InRhU (P-62m), under biaxial strain of +1.5% in the (0001) plane, other dimensions fixed by DFT-HSE06 => calculated E<sub>gap</sub> 0.00 eV
Ni<sub>3</sub>CuSr<sub>2</sub>P<sub>4</sub> (P-4m2) by AM05 (remark: doubtful: it includes the strain energy of another functional's geometry) => formation energy per atom -0.76 eV/atom
orthorhombic KCNS, +2% axial strain in the [100] direction by HSE06@PBE => calculated E<sub>gap</sub> 5.18 eV
Cu<sub>3</sub>AgSe<sub>2</sub> (C2/m) by N12 => density of states N(E) averaged over approximately E<sub>F</sub> ± 0.4 eV 0.116 states/eV per atom
LiNbO3-type TiMgO<sub>3</sub>, under biaxial strain of +2% in the (0001) plane, other dimensions fixed by r2SCAN+rVV10 => hole effective mass (harmonic mean over directions) 2.209 m0, energy difference ΔE with respect to the unstrained lattice 11.35 meV per atom, average in-plane normal stress (+ tensile, − compressive) 8.585 GPa
Zn<sub>4</sub>MgSeTe<sub>4</sub> (R3m) by PET-OMat-S+D3(BJ) (machine-learned potential) => V/N 28.0 Å³ per atom
NiAu<sub>2</sub>Cr (I-4m2), -3.6% axial strain in the [110] direction by DFT-r2SCAN => density of states N(E) averaged over approximately E<sub>F</sub> ± 0.4 eV 0.804 states/eV per atom, maximum atom-resolved spin moment 3.583 μB
Al<sub>4</sub>NiRh<sub>2</sub> (R-3m) by DFT-PBEsol => V/N 14.1 Å³ per atom
TaMg<sub>2</sub>S<sub>3</sub> (P-3m1) by DFT-PBEsol => V/N 16.3 Å³ per atom
RuCoCe<sub>2</sub>Si<sub>2</sub> (P-4m2) by DFT-PBEsol => V/N 18.3 Å³ per atom
AlAuAg<sub>2</sub>Sc<sub>4</sub> (R-3m) by DFT-PBEsol => softest optical mode frequency at q = 0 (negative if unstable) 47.10 cm^-1
VTe (Cmcm), +2% biaxial strain in the (001) plane, other dimensions held by PBEsol+U => magnetic moment per atom 0.00 Bohr magnetons per atom
Ag<sub>5</sub>ZrLu<sub>4</sub> (P4/mmm), using the Sc<sub>4</sub>ZrAg<sub>5</sub> cell parameters by r2SCAN+SOC => density of states N(E) averaged over approximately E<sub>F</sub> ± 0.2 eV 0.696 states/eV per atom
SnBa<sub>4</sub>Ge<sub>3</sub>O<sub>12</sub> (P1), -1% equibiaxial strain in (001) by DFT-HSE06 => calculated direct gap E<sub>g</sub>,dir 4.720 eV, energy difference ΔE with respect to the unstrained lattice 1.402 meV per atom, average in-plane normal stress (+ tensile, − compressive) -0.721 GPa
W<sub>2</sub>ZrC<sub>2</sub> (Immm) by r2SCAN+SOC => V/N 13.4 Å³ per atom
C15 Ni<sub>2</sub>Sc by DFT-HSE06 => density of states N(E) averaged over approximately E<sub>F</sub> ± 0.2 eV 0.454 states/eV per atom